* yttrium silicide (Y3Si4) [Immm, No. 71]: DFT-r2SCAN net spin moment 0.0 μB/atom